Task: estimate the r²SCAN+rVV10 result for a freestanding sheet of Mn2Ga2Se5 (remark: not the ground state).
Answer: a-axis length 3.863 Å, average nearest-neighbor distance 2.471 Å and thickness between the outermost atoms 12.77 Å